CaCuMn2Tc4O12 (space group Immm)
functional: r2SCAN+U
magnetic moment: 0.00 μB per atom

V8WGe (space group R-3m), no spin
functional: DFT-r2SCAN
volume: 13.5 Å³ per atom

Mn2Co4GeP (space group P4/mmm)
functional: DFT-r2SCAN
bulk modulus: 220 GPa

CeMnSe3 (space group Pnma)
functional: DFT-r2SCAN
density: 6.07 g/cm³
cohesive energy: 4.47 eV/atom
states at Fermi level: 0.739 per eV per atom

MgSn3As2Br2 (space group P-3m1)
functional: r2SCAN+rVV10
energy above competing phases: 35 meV/atom

CoIr2Te4 (space group Fd-3m)
functional: DFT-HSE06
theoretical band gap: 0.84 eV

InSiPS2 (space group P21/c)
functional: r2SCAN+rVV10
density: 3.30 g/cm³
energy above competing phases: 46 meV/atom
cohesive energy: 3.98 eV/atom

Zr2AuIn2 (space group Pmm2)
functional: DFT-r2SCAN
volume: 22.4 Å³ per atom

VCrGe2 (space group Cm)
functional: DFT-r2SCAN
magnetic moment: 0.00 μB per atom

MgCrP (space group R-3m)
functional: DFT-r2SCAN
formation energy: -0.39 eV per atom

Cr5Te6(11-21) slab (space group P-31m)
functional: DFT-r2SCAN
work function: 4.84 eV

MnFeAs (space group P-62m)
functional: DFT-r2SCAN
shear modulus: 48 GPa
Young's modulus: 121 GPa

BiNi2AlO6 (space group Pca2_1)
functional: r2SCAN+U+rVV10
volume: 10.2 Å³ per atom

Na8CeZr3O12 (space group C2)
functional: DFT-HSE06
formation energy: -2.61 eV per atom

Ca4TiO2S4 (space group I4/mmm), no spin
functional: DFT-r2SCAN
volume: 18.6 Å³ per atom

LiBeTiF7 (space group Cm)
functional: r2SCAN+U
theoretical least direct gap: 5.04 eV

SrCu2O3 (space group Cmmm)
functional: r2SCAN+U
shear modulus: 52 GPa
Young's modulus: 134 GPa

Ir2O3F (space group C2/m)
functional: DFT-r2SCAN
remark: the magnetic order is undecided
magnetic moment: 0.04 μB per atom

NaCoTaO4 (space group Pc)
functional: r2SCAN+U
density: 6.52 g/cm³

V5S8 (space group C2/m)
functional: DFT-r2SCAN
bulk modulus: 71 GPa

NiTeO3 (nickel tellurite) (space group P6_3)
functional: r2SCAN+U
formation energy: -1.19 eV per atom

Ca4Ni3CoSi8O24 (space group P2)
functional: r2SCAN+U
largest atomic moment: 2.63 μB
magnetisation: 0.03 T
lead of parallel spins over the best other order: -2 meV per magnetic atom

FeTiB2O6 (space group P1)
functional: r2SCAN+U
formation energy: -2.58 eV per atom

BaW2O7 (space group C2/c)
functional: DD-RSH-CAM with spin-orbit coupling
theoretical band gap: 5.37 eV